Calculated properties

Compound; Space group; Case; Theory; Remark; Result
hafnium oxide (HfO2); #29; Ir_{Hf} center, with the pure elements as reservoirs; DFT-HSE06; "a hybrid suits this metal reservoir poorly; not checked against measurements"; "formation energy with Fermi level in mid gap 9.73 eV; most stable charge with Fermi level in mid gap -1 e; formation energy with Fermi level at valence band top (charge +3) 7.27 eV; formation energy with Fermi level at valence band top (charge +2) 7.39 eV; formation energy with Fermi level at valence band top (charge +1) 8.38 eV; formation energy with Fermi level at valence band top (charge 0) 10.10 eV"
amorphous Al2O3 with 7.2 OH groups/nm²; -; "O atom (bonded to O and Al of the surface; accepting an H bond from O) of adsorbed atomic O, coverage 0.90 per nm²"; PBEsol ΔSCF on r²SCAN+rVV10 geometries; "one small patch, and a learned potential made the glass; the surface is metastable, as it has a lower form; at best metastable, as a reacted form is lower; a bond of the surface opens; less sure, as electrons probably drifted into a level that the hole pulls down"; "core-level O 1s binding energy (from the vacuum level of the adsorbate-free surface, calibrated to one measured line) 537.45 eV; core-level O 1s binding-energy shift (relative to the substrate's own line) 1.41 eV"
gas-phase reaction Al(dmap)Cl2 → Al(CH3N(CH2)CH3)Cl2 + CH3CHO; -; dmap: 1-dimethylamino-2-propoxide; transition-state theory on PBE0-D3(BJ) with Lindemann falloff; "the same calculation in ωB97M-V missed its lab check on main-group rates; the saddle lies below the separated products"; log10 of the rate constant in s⁻¹ (300 °C, in 100 Pa of N2) -9.5
coherently strained Pb film on a WSe2 monolayer; -; -; DFT-PBEsol; the same calculation in r2SCAN+rVV10 missed its lab check on wetting; "energy per atom to add monolayer 1 from the unstrained bulk metal (negative if it wets) 0.52 eV; energy per atom to add monolayer 2 from the unstrained bulk metal -0.10 eV; energy per atom to add monolayer 3 from the unstrained bulk metal 0.16 eV; change in surface energy from the first monolayer, against the bulk metal 0.91 J/m²"
cubic gallium arsenide; -; V_{Ga}–O_{As} complex, in its lowest form at each charge; DFT-r2SCAN; -; "transition level above valence band (-1/-2) 0.33 eV; pressure coefficient of the transition level's height above the valence band (-1/-2) -3 meV/GPa; pressure coefficient of the transition level's depth below the conduction band (-1/-2) 114 meV/GPa"
interstitial H near the interface of SiO2 on Si(111); -; 0.1 Å into the amorphous SiO2 from interface 2, bonded to 2 Si at charge +1, bonded to 1 Si at charge -1; DFT-HSE06; "one site in one model; a metastable level; this method missed its lab check; includes rebonding"; "vertical level above valence band of Si (charge 0 to +1) 0.12 eV; relaxation energy after the vertical transition (charge 0 to +1) 0.82 eV; mass-weighted displacement ΔQ between the charge states (+1/0) 4.9 amu^½ Å"
amorphous InGaZnO4 of low density (5.24 g/cm³); -; "O atom (of a hydroxyl; neighbours In at 2.13 Å (which has 5 O), In at 2.19 Å (6 O); H at 0.987 Å; 0.99 Å from the defect) at interstitial H (charge +1; as a hydroxyl; nearest metals In at 2.6 Å, In at 2.6 Å, In at 2.9 Å, Ga at 3.1 Å and In at 3.1 Å)"; r²SCAN ΔSCF; "a learned potential made the glass; without the cell's charged background, about 0.2 eV higher per unit of positive charge"; core-level O 1s binding-energy shift (relative to its element's mean in the defect-free film) 0.94 eV
gaseous SbBr3; -; name: antimony tribromide; ωB97X-D3(BJ); -; "harmonic wavenumber (mode 1 of 6 in ascending order) 80 cm-1; harmonic wavenumber (mode 2 of 6 in ascending order) 81 cm-1; harmonic wavenumber (mode 3 of 6 in ascending order) 106 cm-1; harmonic wavenumber (mode 4 of 6 in ascending order) 270 cm-1; harmonic wavenumber (mode 5 of 6 in ascending order) 270 cm-1; harmonic wavenumber (mode 6 of 6 in ascending order) 278 cm-1"
loss of one H atom from adsorbed BHBr2 to the Mo(321) surface, leaving BBr2* and H*; -; -; optB88-vdW//rev-vdW-DF2; the same calculation in rev-vdW-DF2 missed its lab check; "activation barrier from the adsorbed reactant 0.58 eV; energy of the transition state relative to the gas-phase reactant -2.18 eV"
quartz (silica); #154; Ir_{Si} center, charge -3, spin 1, about C1 symmetry, nucleus: O with 1 Si at 1.56 Å and 1 Ir at 2.18 Å, 2.18 Å from the atom with the most spin; PBEsol on HSE06 geometries; the ground state is unsure; "isotropic ¹⁷O hyperfine coupling a -57.6 MHz; axial ¹⁷O hyperfine coupling b (A∥ = a + 2b) -9.90 MHz; quadrupole coupling eQVzz/h of ¹⁷O -4.03 MHz; net spin on the atom (in its Voronoi cell) 0.175 electrons"
binding of C3H5NO2S²⁻ to [Cu(H2O)4]⁺ in water to give [Cu(C3H5NO2S)(H2O)]⁻ and 3 H2O; -; ligand, in any protonation state: L-cysteinate; ωB97M-V/SMD//B3LYP-D4 with 12 explicit outer waters plus a DLPNO-CCSD(T) correction found without them; "the same calculation in ωB97M-V/SMD missed its lab check; the method's mean absolute error on like measurements is 2.3 log units"; log10 of the binding constant at 25 °C 15.9
amorphous mixed oxide of indium, gallium and zinc in the atomic proportions 2:2:1; -; In atom (bonded to 6 O at 2.00 to 2.44 Å), defect-free, quenched sample 1; LAK on r²SCAN geometries; "such values missed their lab check, which had only other elements; a learned potential made the glass"; quadrupole coupling C_Q of ¹¹⁵In 215 MHz
ZnO (P63mc) with Ta on 2.78% of the Zn sites (1.2×10²¹ cm⁻³); -; periodic array of neutral dopants, at the undoped r2SCAN lattice, site symmetry 3m, no spin-orbit coupling; DFT-r2SCAN; "not checked against measurements; its carriers are neither clearly free nor bound"; "band velocity relative to the undoped band's (corrected for the array's band folding, conduction band, at the level that one electron per dopant would reach) 0.81; spectral weight kept by the unfolded band (conduction band, at the level that one electron per dopant would reach) 63 %; share of the band on Ta (conduction band, at the level that one electron per dopant would reach) 2.5 %; share of the band on the replaced atom before doping (conduction band, at the level that one electron per dopant would reach) 1.2 %"
layered hexagonal (held flat) AlN with B on 6.25% of the cation sites; -; stress-free, one quasi-random Al45B3N48 cell; DFT-PBEsol; not checked against measurements; energy relative to the wurtzite phase 235.6 meV per formula unit
solution equilibrium [Bi(H2O)8]^3+ + HO2^- <=> [Bi(H2O2)(OH)(H2O)4]^2+ + 3 H2O with water as the solvent; -; ligand, in any protonation state: peroxide; ωB97M-V/SMD//B3LYP-D4 with 12 explicit outer waters plus a DLPNO-CCSD(T) correction found without them; "the same calculation in ωB97M-V/SMD missed its lab check; the method's mean absolute error on like measurements is 2.3 log units"; log10 of the binding constant at 25 °C 9.4
Cu(110) clean surface; -; reaction MoCl5 → MoCl4* + Cl* (dissociative adsorption), 1.08 nm² cell; r²SCAN+rVV10; -; "zero-point correction to the activation barrier (from the adsorbed state) -0.02 eV; zero-point correction to the transition-state energy (relative to the separated reactants) 0.00 eV; zero-point correction to the adsorption energy before reaction 0.02 eV; zero-point correction to the reaction energy (from the separated reactants to the product) 0.00 eV"
O-atom loss on electron ionization of gaseous NO3 (products: NO2⁺ + O + 2 e⁻); -; parent molecule: the neutral radical of the nitrato ligand; CCSD(T)//ωB97X-D3(BJ); not checked against measurements; thermochemical threshold energy at 0 K 11.50 eV
reaction CpH* → (Cp)* + H* on N-terminated ε-TaN(10-11); -; -; harmonic transition-state theory on r²SCAN+rVV10//rev-vdW-DF2; the same calculation in rev-vdW-DF2 missed its lab check on barriers; "log10 of the forward rate constant in s⁻¹ (200 °C) 0.0; log10 of the forward rate constant in s⁻¹ (300 °C) 2.5; log10 of the forward rate constant in s⁻¹ (400 °C) 4.2; log10 of the backward rate constant in s⁻¹ (300 °C, per site at unit coverages) -4.5; log10 of the reaction probability per collision from the gas (300 °C) 0.0"
gas-phase dissociation MoCl(NCMe)2⁺ → MoCl(NCMe) + MeCN⁺; -; NCMe: acetonitrile; ωB97M-V//ωB97X-D3(BJ); "not checked against measurements; a ground state's spin is unsure"; dissociation energy at 0 K 7.19 eV
isolated system of one neutral neon atom and one neutral nickel atom; -; lowest electronic state found, classical scattering by the repulsive part of the potential, by centre-of-mass energy; scalar-relativistic CCSD(T); "not checked against measurements; less sure, as one determinant describes the pair poorly"; "momentum-transfer cross section (at 100 eV) 2.50 Å²; momentum-transfer cross section (at 300 eV) 1.42 Å²; momentum-transfer cross section (at 1000 eV) 0.678 Å²; momentum-transfer cross section (at 3000 eV) 0.315 Å²"
vanadium on B's site in free-standing monolayer h-BN; -; -; DFT-HSE06; such sites, shapes and spins missed their lab check; "net spin moment (charge +1) 1 μB; distance from the V atom to its nearest neighbour, N (charge +1) 1.75 Å; Bader charge of the V atom (charge +1) 1.82 e; net spin moment (charge 0) 2 μB; distance from the V atom to its nearest neighbour, N (charge 0) 1.83 Å; Bader charge of the V atom (charge 0) 1.60 e"
CdI2-type hafnium disulfide; -; Mg_{Hf} center; DD-RSH-CAM; -; "distance from the Mg atom to its nearest neighbour, S (charge 0) 2.41 Å; displacement of the Mg atom from the lattice site (charge 0) 0.45 Å; distance from the Mg atom to its nearest neighbour, S (charge -2) 2.58 Å; displacement of the Mg atom from the lattice site (charge -2) 0.00 Å"
clean Ru(0001) surface; -; "reaction Ru(EtCp)2 → C14H17Ru* + H* (by C-H scission; Ru(EtCp)2 = bis(ethylcyclopentadienyl)ruthenium) at a full inhibitor layer of pentanenitrile (bound by BuCN → C5H8N* + ½ H2; 2.5 per nm²), 1.57 nm² cell, gas at 10 Pa"; transition-state theory on rev-vdW-DF2//r²SCAN+rVV10; "not checked against measurements; an unconfirmed saddle; with estimated vibrations"; "Arrhenius activation energy of the reaction from the adsorbed state (250 °C) 0.71 eV; log10 of the rate constant of the reaction from the adsorbed state in s⁻¹ (250 °C) 6.0; log10 of the reverse rate constant in s⁻¹ (250 °C) 10.3; log10 of the reaction probability per collision (250 °C) -5.9"
W(110) with 0.9 F per nm² on its terrace; -; etch step *WF + *F → WF2(g) (the W is an adatom, and takes F from the terrace), 1.13 nm² cell; RPBE//r²SCAN+rVV10; not checked against measurements; reaction energy (to the adsorbed products, before desorption) -0.09 eV
gaseous Hf(SMe)4⁻; -; doublet, anion of: tetrakis(methanethiolato)hafnium; ωB97X-D3(BJ); -; "Hirshfeld charge on the Hf atom 0.33 e; least positive Hirshfeld charge on one methanethiolato ligand -0.34 e; most positive Hirshfeld charge on one methanethiolato ligand -0.31 e; Hirshfeld spin population on the Hf atom 0.70; lowest Hirshfeld spin population on one methanethiolato ligand 0.07; highest Hirshfeld spin population on one methanethiolato ligand 0.08"
Si3N4 on the polar faces of GaN; -; "Si atom (bonded to 3 N at 1.68 to 1.73 Å and 1 Si at 2.30 Å; 2.0 Å from the defect's centre; 5.1 Å into the amorphous Si3N4 from the interface at the N face (000-1) of GaN) at an N vacancy (charge 0; spin moment 1 μB; 5.1 Å into the amorphous Si3N4 from the interface at the Ga face (0001) of GaN) in a stack"; HSE06 ΔSCF; "atoms' shifts narrowly missed their lab check; one small model of the interface; the mean of any spin-split line; includes a wider rearrangement of the stack; atoms move off their sites; the frozen core made Si's shifts 12% too large in test molecules"; core-level Si 2p binding-energy shift (relative to the mean line inside the amorphous Si3N4 without the defect) -0.83 eV
thermal atomic layer deposition of Mo3Si from MoI4 followed by Si3H8 on the Si-terminated Mo3Si(110) surface; -; doses: 10 Pa for 2 s then 100 Pa for 10 s, with 5 s purges; a mean-field microkinetic model on RPBE//rev-vdW-DF2 (worse than guessing on published processes); "this model missed its lab check; growth from the precursor alone may be false; some by-products' volatility is assumed; unlimited, CVD-like growth from an endless supply of gas, off the film's composition"; "net Mo growth per cycle (300 °C) 1500 atoms/nm²; net Si growth per cycle (300 °C) 2900 atoms/nm²; net Mo growth per cycle (400 °C) 18000 atoms/nm²; net Si growth per cycle (400 °C) 37000 atoms/nm²"
a-SiOₓ (x = 1.75, Si40O70 model); -; reaction Si-O + H2O → Si-OH + H-O of one molecule with one Si-O bond, at one 1.62 Å bond picked as typical, with the attacked Si bonded to 4 O, and the leaving O to 2 Si at an angle of 125° to the bond, before the molecule comes; r²SCAN+rVV10; the glass is a bond-switching model; "Bader charge of the attacked Si 3.26 e; Bader charge of the leaving O -1.63 e"
zinc-blende SiGe; F-43m; Cr on Si's site, an ordered alloy, net spin 2 μB at charge 0 and 3 μB at charge -1; r²SCAN + one-dimensional multiphonon theory with HSE06 coupling; "may be a broken-symmetry spin state; the carrier changes its orbital on the way; from an extrapolated curve; other routes probably dominate; such values missed their lab check badly, and real capture can be far faster"; "direct multiphonon capture cross-section at 300 K (electron capture at charge 0) 5.8e-16 cm²; direct multiphonon capture cross-section at 300 K (hole capture at charge -1) 8.8e-21 cm²"
gas-phase dissociation Mo(CO)(CNMe)⁺ → Mo(CO) + CNMe⁺; -; CNMe: methyl isocyanide; ωB97M-V//ωB97X-D3(BJ); not checked against measurements; dissociation energy at 0 K 7.61 eV
wurtzite beryllium oxide; -; averaged over directions; r²SCAN + Boltzmann transport (3- and 4-phonon scattering); not checked against measurements; lattice thermal conductivity at 300 K (isotopically pure) 362 W/(m K)
tetragonal-phase (P4mm) PbTiO3(001) with SrO-terminated SrRuO3(001) top and bottom contacts shorted together; -; 17 cation planes thick, ending in TiO2, cubic perovskite SrRuO3 strained to fit the film, abrupt single-domain model, with Hf in place of all the outermost cations at its top interface, polarized away from the top interface; TASK on r²SCAN+rVV10 geometries; "not checked against measurements; sensitive to spin; carriers spilled into the film in r2SCAN+rVV10, so barriers and fields reflect a pinned band edge, not the interface"; out-of-plane electric field in the film (negative if it opposes the polarization) -5.0 MV/cm